[DFT (r2SCAN)] tetragonal Li7Zr2Tl3 in I4/mmm: density ρ = 6.67 g cm⁻³, energy relative to the most stable decomposition products = 121 meV/atom, cohesion energy = 2.51 eV/atom, electronic density of states at the Fermi level N(EF) = 0.25 per eV per atom
[r2SCAN+U] K2MnPdCl6 in P21/c: density ρ = 3.09 g cm⁻³, energy relative to the most stable decomposition products = 19 meV/atom
[DFT (r2SCAN)] cubic LiLuMgAg in F-43m: density ρ = 6.43 g cm⁻³, cohesion energy = 2.76 eV/atom, electronic density of states at the Fermi level N(EF) = 0.91 per eV per atom
[DFT (r2SCAN)] hexagonal SrRh3Cd2 in P6/mmm: density ρ = 8.72 g cm⁻³, cohesion energy = 3.54 eV/atom, electronic density of states at the Fermi level N(EF) = 0.91 per eV per atom
[r2SCAN+rVV10] trigonal HBO2 in P3_2: density ρ = 2.74 g cm⁻³, cohesion energy = 5.55 eV/atom [lab value: HBO2 (I, cubic, P-43n): density 2.486 g/cm³]
[DFT (r2SCAN)] trigonal Tb2O3 in P-3m1: density ρ = 8.85 g cm⁻³, energy relative to the most stable decomposition products = 39 meV/atom [lab value: Tb2O3 (cubic, Ia-3): density 7.91 g/cm³ (298 K)]
[DFT (r2SCAN)] Ni3SnB in Pm-3m: density ρ = 8.68 g cm⁻³, energy relative to the most stable decomposition products = 120 meV/atom, cohesion energy = 4.82 eV/atom, electronic density of states at the Fermi level N(EF) = 0.37 per eV per atom
[DFT (PBE)] orthorhombic Y3Pt4In4 in Immm: density ρ = 10.27 g cm⁻³, energy relative to the most stable decomposition products = 59 meV/atom, cohesion energy = 4.86 eV/atom, electronic density of states at the Fermi level N(EF) = 0.54 per eV per atom
[DFT (PBE)] orthorhombic W3BP2 in Fdd2: density ρ = 12.76 g cm⁻³, energy relative to the most stable decomposition products = 82 meV/atom, cohesion energy = 6.72 eV/atom, electronic density of states at the Fermi level N(EF) = 0.37 per eV per atom
[DFT (r2SCAN)] CaYNiSi2 in Cmcm: density ρ = 3.97 g cm⁻³, cohesion energy = 4.72 eV/atom, electronic density of states at the Fermi level N(EF) = 0.39 per eV per atom
[DFT (PBE)] orthorhombic K2PtTe2 in Immm: density ρ = 5.21 g cm⁻³, cohesion energy = 3.24 eV/atom
[DFT (PBE)] orthorhombic Ca3Ag in Pnma: density ρ = 2.76 g cm⁻³, energy relative to the most stable decomposition products = -6 meV/atom, cohesion energy = 2.27 eV/atom, electronic density of states at the Fermi level N(EF) = 0.98 per eV per atom
[DFT (r2SCAN)] hexagonal Ta2V3Co in P6_3/mmc: density ρ = 11.07 g cm⁻³, energy relative to the most stable decomposition products = -17 meV/atom, cohesion energy = 5.95 eV/atom, electronic density of states at the Fermi level N(EF) = 0.68 per eV per atom
[r2SCAN+D4] monoclinic PtIBr in Pc: density ρ = 7.65 g cm⁻³, energy relative to the most stable decomposition products = 40 meV/atom
[DFT (r2SCAN)] CoZnGe in Pnma: density ρ = 8.03 g cm⁻³, energy relative to the most stable decomposition products = 136 meV/atom, cohesion energy = 3.30 eV/atom, electronic density of states at the Fermi level N(EF) = 0.37 per eV per atom
[DFT (r2SCAN)] trigonal NaBiO2 in P-3m1: density ρ = 6.05 g cm⁻³, energy relative to the most stable decomposition products = 150 meV/atom, cohesion energy = 3.59 eV/atom
[DFT (r2SCAN)] hexagonal LaHg3 in P6_3/mmc: density ρ = 11.85 g cm⁻³, energy relative to the most stable decomposition products = -23 meV/atom, cohesion energy = 1.84 eV/atom, electronic density of states at the Fermi level N(EF) = 0.65 per eV per atom [lab value: density 12.3 g/cm³ (Ni3Sn type, hexagonal, X-ray density, calculated from measured cell)]
[DFT (r2SCAN)] orthorhombic MnGeN2: density ρ = 5.46 g cm⁻³, cohesion energy = 4.57 eV/atom [lab value: density 5.15 g/cm³ (MgGeN2 type, orthorhombic, hydrostatic displacement in CCl4)]
[DFT (PBE)] tetragonal Ca2Au2Pb in P4/mbm: density ρ = 8.82 g cm⁻³, energy relative to the most stable decomposition products = -37 meV/atom, cohesion energy = 3.28 eV/atom, electronic density of states at the Fermi level N(EF) = 0.41 per eV per atom
[r2SCAN+D4] orthorhombic SbBrCl4 in Pmmn: density ρ = 2.93 g cm⁻³, energy relative to the most stable decomposition products = 27 meV/atom
[r2SCAN+rVV10] tetragonal GdNi4P2 in P4_2/mnm: density ρ = 8.45 g cm⁻³, cohesion energy = 5.28 eV/atom, electronic density of states at the Fermi level N(EF) = 0.72 per eV per atom
[r2SCAN+U] orthorhombic CrAs3O6 in Aem2: density ρ = 4.34 g cm⁻³, energy relative to the most stable decomposition products = 80 meV/atom
[BEEF-vdW] tetragonal CeSi2 in I4_1/amd: density ρ = 5.44 g cm⁻³, electronic density of states at the Fermi level N(EF) = 1.64 per eV per atom [lab value: density 5.31 g/cm³ (tetragonal, 298 K)]
[optB86b-vdW] tetragonal TaNbS in P4/nmm: density ρ = 10.08 g cm⁻³, energy relative to the most stable decomposition products = 0 meV/atom, electronic density of states at the Fermi level N(EF) = 0.60 per eV per atom